Calculated properties

Q: What does r²SCAN give for In11Sc9Zr4 (Cmmm)?
A: The N(EF) is 0.48 per eV per atom.

Task: estimate the r²SCAN result for Ag8Zn3In2 (P2/m).
Answer: N(EF) 0.30 per eV per atom

Task: estimate the r²SCAN result for NiRhTa2 (I4/mmm).
Answer: ε2^inter(0.5 eV) 71, ε2^inter(0.75 eV) 40, ε2^inter(1 eV) 36, ε2^inter(1.25 eV) 34, ε2^inter(1.5 eV) 36 and ε2^inter(2 eV) 29

Q: What does r2SCAN with spin–orbit coupling give for La2O8Ti2Zn (P-4m2)?
A: The valence-band spin splitting Δv is 0.00 meV and the CB spin splitting is 0.00 meV.

Task: estimate the HSE result for Cr2O8PoSn (Cmmm).
Answer: theoretical minimum direct band gap 0.27 eV

Q: What does r²SCAN give for CrMg6N5 (P63/mcm)?
A: The largest spin magnetic moment in an atom-centered sphere is 0.71 μ_B.

Task: estimate the r²SCAN result for Nb2O8PaSr (I-4).
Answer: volume 13.6 Å^3/atom

Q: What does r²SCAN give for Ba3MoO9Y2 (C2/c)?
A: The electron effective mass me* at 7° from a is 1.0 m_e, the conduction-band effective mass along b is 1.8 m_e and the conduction-band effective mass at 7° from the normal to the (001) plane is 3.4 m_e.